We ran PBEsol+DMFT on the (001) face of lambda-manganese dioxide (4.0 Å thick film) (remark: not the ground state) and found that its max. long-lived d moment (PM state) is 2.874 Bohr magnetons and its maximum short-time (τ = 0) d-shell moment is 3.095 Bohr magnetons.
We ran PBEsol+DMFT on the (100) face of NiMgP [P4/nmm] (7.5 Å thick film) and found that its max. long-lived d moment (PM state) is 0.114 Bohr magnetons, its maximum short-time (τ = 0) d-shell moment is 0.962 Bohr magnetons and its mass enhancement factor is 1.276.
When Co₄IrTa [F4̄3m] is calculated with PBEsol+DMFT, the max. long-lived d moment (PM state) is 0.596 Bohr magnetons and the maximum short-time (τ = 0) d-shell moment is 1.545 Bohr magnetons.
We ran PBEsol+DMFT on a neutral Fe vacancy in LiSr4Fe3O12 [Im-3m] (40-atom cell) and found that its max. long-lived d moment (PM state) is 2.904 Bohr magnetons and its maximum short-time (τ = 0) d-shell moment is 3.172 Bohr magnetons.
We ran PBEsol+DMFT on RhPtNi2 [P4mm] and found that its max. long-lived d moment (PM state) is 0.317 Bohr magnetons, its maximum short-time (τ = 0) d-shell moment is 1.265 Bohr magnetons and its mass enhancement factor is 1.661.
We ran PBEsol+DMFT on a substitutional arsenic impurity in alpha-cobalt [P6₃/mmc] (1/36 substitution) and found that its max. long-lived d moment (PM state) is 0.739 Bohr magnetons and its maximum short-time (τ = 0) d-shell moment is 1.614 Bohr magnetons.
When HfVGe [Fmmm] is calculated with PBEsol+DMFT, the max. long-lived d moment (PM state) is 0.225 Bohr magnetons, the maximum short-time (τ = 0) d-shell moment is 1.859 Bohr magnetons and the mass enhancement factor is 1.220.
We ran PBEsol+DMFT on chromium on the iron site in Ga₂Co₂Ir₂FeMn [P4̄m2] (1/4 substitution) and found that its max. long-lived d moment (PM state) is 3.502 Bohr magnetons and its maximum short-time (τ = 0) d-shell moment is 3.679 Bohr magnetons.
When a neutral carbon-site vacancy in W₄TiCN₄ [Amm2] (50-atom supercell) is calculated with PBEsol+DMFT, the max. long-lived d moment (PM state) is 0.051 Bohr magnetons and the maximum short-time (τ = 0) d-shell moment is 1.454 Bohr magnetons.
We ran PBEsol+DMFT on Ni₆PtPdCo₂Fe₆ [Fmm2] and found that its max. long-lived d moment (PM state) is 2.595 Bohr magnetons and its maximum short-time (τ = 0) d-shell moment is 2.805 Bohr magnetons.
When In₂Pt₈Ni₅Fe [Fmmm] is calculated with PBEsol+DMFT, the max. long-lived d moment (PM state) is 2.851 Bohr magnetons and the maximum short-time (τ = 0) d-shell moment is 3.008 Bohr magnetons.
When iodine on the selenium site in 1T-vanadium diselenide (1/18 substitution) is calculated with PBEsol+DMFT, the max. long-lived d moment (PM state) is 0.771 Bohr magnetons and the maximum short-time (τ = 0) d-shell moment is 2.009 Bohr magnetons.
When a (100) film of MnScSi (about 8 Å thick, orientation given in the ordered crystal's axes, with vanadium in place of the outermost manganese) is calculated with PBEsol+DMFT, the max. long-lived d moment (PM state) is 0.592 Bohr magnetons, the maximum short-time (τ = 0) d-shell moment is 2.045 Bohr magnetons and the mass enhancement factor is 1.378.
When a neutral fluorine-site vacancy in TiTl₂FCl₄ [P4/mmm] (32-atom supercell) is calculated with PBEsol+DMFT, the max. long-lived d moment (PM state) is 1.327 Bohr magnetons and the maximum short-time (τ = 0) d-shell moment is 1.643 Bohr magnetons.
We ran PBEsol+DMFT on RuBa₂LiO₆ [R3̄m] and found that its max. long-lived d moment (PM state) is 0.633 Bohr magnetons and its maximum short-time (τ = 0) d-shell moment is 1.776 Bohr magnetons.
We ran PBEsol+DMFT on Zr7TiCo2Ag6 [I4mm] and found that its max. long-lived d moment (PM state) is 0.584 Bohr magnetons, its maximum short-time (τ = 0) d-shell moment is 1.660 Bohr magnetons and its mass enhancement factor is 1.270.
We ran PBEsol+DMFT on Mn3Ir2Pt10Ga [Pmm2] (far pair) and found that its max. long-lived d moment (PM state) is 3.828 Bohr magnetons and its maximum short-time (τ = 0) d-shell moment is 3.956 Bohr magnetons.
We ran PBEsol+DMFT on W₄VO₁₂ [I4/mmm] and found that its max. long-lived d moment (PM state) is 2.813 Bohr magnetons and its maximum short-time (τ = 0) d-shell moment is 2.925 Bohr magnetons.
When NiCrMg₆O₈ [P4/mmm] is calculated with PBEsol+DMFT, the max. long-lived d moment (PM state) is 3.856 Bohr magnetons and the maximum short-time (τ = 0) d-shell moment is 3.919 Bohr magnetons.
We ran PBEsol+DMFT on MoScO₂ [R3̄m] and found that its max. long-lived d moment (PM state) is 0.601 Bohr magnetons, its maximum short-time (τ = 0) d-shell moment is 2.044 Bohr magnetons and its mass enhancement factor is 1.529.
When the (101) surface of FeIn2Se4 [I-42m] (10.3 Å film) is calculated with PBEsol+DMFT, the max. long-lived d moment (PM state) is 3.812 Bohr magnetons and the maximum short-time (τ = 0) d-shell moment is 3.851 Bohr magnetons.
We ran PBEsol+DMFT on titanium monotelluride (TiTe) [P4/nmm] and found that its max. long-lived d moment (PM state) is 0.181 Bohr magnetons, its maximum short-time (τ = 0) d-shell moment is 1.654 Bohr magnetons and its mass enhancement factor is 1.224.
When zinc on the gallium site in GaCoFe₂C [P2/m] (1/6 substitution) is calculated with PBEsol+DMFT, the max. long-lived d moment (PM state) is 1.049 Bohr magnetons and the maximum short-time (τ = 0) d-shell moment is 1.977 Bohr magnetons.
When Ru₂CaBSi₂ [P4/mmm] is calculated with PBEsol+DMFT, the max. long-lived d moment (PM state) is 0.029 Bohr magnetons, the maximum short-time (τ = 0) d-shell moment is 1.415 Bohr magnetons and the mass enhancement factor is 1.055.
We ran PBEsol+DMFT on neutral interstitial manganese in ZnMnF₄ [Pnc2] (24-atom supercell) (remark: not the ground state) and found that its max. long-lived d moment (PM state) is 4.923 Bohr magnetons and its maximum short-time (τ = 0) d-shell moment is 4.931 Bohr magnetons.
When IrRuO₄ [I4₁md] is calculated with PBEsol+DMFT, the max. long-lived d moment (PM state) is 0.349 Bohr magnetons and the maximum short-time (τ = 0) d-shell moment is 1.498 Bohr magnetons.
When Mo₂ZnMgN₄ [P3̄m1] is calculated with PBEsol+DMFT, the max. long-lived d moment (PM state) is 0.046 Bohr magnetons and the maximum short-time (τ = 0) d-shell moment is 1.654 Bohr magnetons.
We ran PBEsol+DMFT on iridium on the platinum site (next to 3 Ni and 9 Pt) in Ni₄Pt₃ [R3̄m] (16.7% Ir-doped) and found that its max. long-lived d moment (PM state) is 0.452 Bohr magnetons and its maximum short-time (τ = 0) d-shell moment is 1.058 Bohr magnetons.
We ran PBEsol+DMFT on Z-phase CrTaN and found that its max. long-lived d moment (PM state) is 0.120 Bohr magnetons, its maximum short-time (τ = 0) d-shell moment is 1.871 Bohr magnetons and its mass enhancement factor is 1.194.
We ran PBEsol+DMFT on B substituting for C in LiCoC4O4 [P-43m] (25% B) and found that its max. long-lived d moment (PM state) is 0.275 Bohr magnetons and its maximum short-time (τ = 0) d-shell moment is 1.313 Bohr magnetons.
We ran PBEsol+DMFT on IrRu3O8 [Immm] and found that its max. long-lived d moment (PM state) is 0.956 Bohr magnetons, its maximum short-time (τ = 0) d-shell moment is 1.797 Bohr magnetons and its mass enhancement factor is 1.863.
We ran PBEsol+DMFT on antimony on the tellurium site (site 1 of 4) in vanadium ditelluride (VTe₂) [P6̄m2] (4.17% Sb-doped) and found that its max. long-lived d moment (PM state) is 1.045 Bohr magnetons and its maximum short-time (τ = 0) d-shell moment is 2.144 Bohr magnetons.